DFT results

| formula | symmetry | case | theory | computed direct gap Eg,dir [eV] |
|---|---|---|---|---|
| ordered Ge0.125Si0.875 | Pm | on the lattice of SnSi7 | PBEsol | 0.405 |